revTPSS predicts that AlSc2 (space group P6_3/mmc) has a site-resolved spin magnetic moment of Sc of 0.00 μ_B.